monoclinic Nb4VCrC2N4 (No. 8), +1.5% equibiaxial strain in (100) by DFT (PBEsol) => lowest optical-branch frequency at the BZ center (negative for an imaginary mode) 167.8 cm-1
monoclinic Co4Al4SiGe (No. 12) by DFT (PBEsol) => polycrystalline longitudinal elastic wave velocity vl 7.214 km s⁻¹, aggregate shear-wave velocity VS 4.126 km s⁻¹, Debye temperature ΘD from the average sound velocity 581.9 K
rhombohedral Rb2AuH (No. 166) by PET-MAD-S 1.6 (machine-learned potential) => lowest optical-branch frequency at the BZ center (negative for an imaginary mode) 58.83 cm-1
tetragonal CaNb2Pt2 (No. 139) by HSE06 hybrid DFT (remark: without LO-TO splitting) => ω_max(Γ) 210 cm-1
orthorhombic BeZnS2 (No. 26) by r2SCAN meta-GGA => cell volume per atom 16.9 Å3/atom
orthorhombic InGa2P2Sb (No. 44) by TASK => directional harmonic mean hole mass ⟨1/mh*⟩⁻¹ 0.178 m₀
trigonal Ti6Ga2N (No. 164) by PET-OMat-S (machine-learned potential) => cell volume per atom 14.9 Å3/atom
orthorhombic WB2 (No. 59) by r2SCAN+SOC => density of states N(E) averaged over approximately EF ± 0.2 eV 0.140 states/eV per atom
Cd2AsCl (I-42d) by PBEsol+D3 => lowest optical-branch frequency at the BZ center (negative for an imaginary mode) 12.79 cm-1
cubic Ti7InN2 (No. 225) by SevenNet-0 (machine-learned potential) => B0 141 GPa
rhombohedral CaCd2ZnSe4 (No. 160) by rev-vdW-DF2 => cell volume per atom 28.9 Å3/atom
orthorhombic AlB2N3 (No. 44), pressurized to 2 GPa by BEEF-vdW => calculated band gap Eg 3.37 eV